Calculated properties

## cubic Lu3Ni4Sb4Y in P-43m, no. 215, 6 GPa
r²SCAN+rVV10 results
mean atomic volume: 19.1 Å3/atom

## trigonal AsIn3P2 in P3m1, no. 156
GFN1-xTB (tight binding) results
bulk modulus K: 62 GPa

## orthorhombic MoNbSi4Ti2 in Pmm2, no. 25
r2SCAN results
ρ_calc: 5.535 g cm⁻³
mean nearest-neighbour distance: 2.592 Å
unit cell dimension a: 3.289 Å
b-axis lattice constant: 7.842 Å
c: 4.617 Å
mean bond length between the Mo site and its 12 nearest neighbours: 2.809 Å

## tetragonal CuN2NaTi in P-4m2, no. 115
PET-MAD-S 1.6 (machine-learned potential) results
mean atomic volume: 14.1 Å3/atom

## monoclinic ordered In1.5Ga1.5N2As in Cm, no. 8, +3% biaxial strain parallel to (001)
PBEsol results
largest Ga–ligand distance in the first coordination shell: 2.961 Å
lattice strain Δd/d_0 of the (001) planes: -1.785 %

## Li2Pt5Zn5 in Cmm2, -0.5% biaxial strain in the (001) plane
PBEsol results
density of states N(E) averaged over approximately E_F ± 0.4 eV: 0.346 states/eV per atom
ΔE vs. the undeformed cell: 0.519 meV atom⁻¹
mean in-plane normal stress in the tension-positive convention: -1.018 GPa

## chalcopyrite CuGaS2 in I-42d, no. 122
PBEsol results
calculated band gap: 0.84 eV
experiment: band gap 2.43 eV (chalcopyrite, direct)

## cubic ordered BaZr0.5Ti0.5O3 in Fm-3m, no. 225
PBE results
remark: without LO-TO splitting
highest-frequency Γ mode without LO–TO splitting: 750 1/cm